First-principles data

When CsLuF₄ (Cmcm) is calculated with r2SCAN, of the electrons alone, at long wavelengths, the optical refractive index is 1.440 and the optical anisotropy Δn is 0.008.
We ran r2SCAN, of the electrons alone, at long wavelengths on langbeinite-type Rb₂Mg₂W₃O₁₂ and found that its optical refractive index is 1.652 and its optical anisotropy Δn is 0.000.
We ran r2SCAN, of the electrons alone on KPt2S3 (R-3m) and found that its optical refractive index is 2.747 and its optical anisotropy Δn is 1.154.
We ran PBEsol, of the electrons alone on Na₂LiF₃ (C2/m) and found that its optical refractive index is 1.397 and its optical anisotropy Δn is 0.000.
When Ho₂ZnTiO₆ (P2₁/c) is calculated with PBEsol, of the electrons alone, at long wavelengths, the optical refractive index is 2.327 and the optical anisotropy Δn is 0.057.
When WTeO₆ (P312) is calculated with r2SCAN, of the electrons alone, at long wavelengths, the optical refractive index is 2.359 and the optical anisotropy Δn is 0.191.
In experiments on Ta2O5 (phase not stated), the refractive index is 2.27 (at 488 nm). When Ta₂O₅ (C2/m) is calculated with r2SCAN, of the electrons alone, at long wavelengths, the optical refractive index is 2.167 and the optical anisotropy Δn is 0.278.
When RbLiHfTe₃ (P2₁/m) is calculated with r2SCAN, of the electrons alone, the optical refractive index is 2.621 and the optical anisotropy Δn is 0.859.